* CaMg5La2 (I4/mmm): PET-OMAD-S (machine-learned potential) atomic volume 27.6 Å³/atom
* AlTi3(100) surface (I4/mmm, tetragonal), film 3.9 angstroms in thickness: LDA (remark: doubtful: it includes the strain energy of another functional's geometry) E_surf 1.96 J/m^2
* Y4CNS2 (P2/m): PBEsol density of electronic states g(E) within roughly 0.4 eV on either side of the Fermi level 0.224 states/eV per atom
* A15 PdV3: LDA density of electronic states g(E) within roughly 0.4 eV on either side of the Fermi level 1.364 states/eV per atom
* Co3PdNi6 (P21/m): r²SCAN longitudinal sound velocity vl (polycrystalline) 5.912 km s⁻¹, polycrystalline transverse sound velocity 3.039 km s⁻¹, elastic Debye temperature θD 454.8 K
* CaLaPt4Sn2 (P-6m2), neutral Ca interstitial, 32-atom cell: rMS-RPBEl density of electronic states g(E) within roughly 0.4 eV on either side of the Fermi level 0.434 states/eV per atom
* half-Heusler SnPtSc: PBEsol density of electronic states g(E) within roughly 0.2 eV on either side of the Fermi level 0.898 states/eV per atom, mean Fermi velocity ⟨vF⟩ 3.514 10⁵ m/s
* Ge4Si(100) surface (C2/m, monoclinic), hydrogen-terminated film, 5.7 Å thick: vdW-DF electron affinity 3.22 eV
* VB3 (C2/m, monoclinic): r²SCAN formation energy -0.55 eV atom⁻¹
* half-Heusler PtTmSb, substitutional Zr on the Tm site, 1 of 8 replaced: PBEsol energy of substitution -0.45 eV
* MgSc2Hf (P4/mmm), (110) surface, 4.5 Å film: PBEsol work function Φ 3.41 eV
* Sn5CdTe5S (Cm, monoclinic): r²SCAN average distance from Te to its 6 nearest neighbors 3.189 angstrom, average distance from S to its 6 nearest neighbors 3.101 angstrom
* SnRu2Zr (Fm-3m, cubic), substitutional Al on the Sn site, 1 of 8 replaced: PBEsol energy of substitution -0.40 eV
* Sn2Ti6O (Fm-3m, cubic), neutral interstitial Ti, 36-atom supercell, referenced to the pure elements: LDA (remark: doubtful: it includes the strain energy of another functional's geometry) energy of formation 2.61 eV
* Al2RhFe(110) surface (P4/mmm, tetragonal), film 6.2 angstroms in thickness: PBEsol calculated VBM–CBM gap 0.00 eV
* Al7AgCa2 (P4mm, tetragonal), substitutional Mg on the Ag site, 1 of 4 replaced: LDA (remark: doubtful: it includes the strain energy of another functional's geometry) energy of substitution 1.14 eV